Simulation summary

Within DFT (r2SCAN), the (113) Mg8Cd7PbSn16P32 surface in P-4, No. 81 (remark: may be polar) is found to have a surface energy γ of 0.8 J/m2.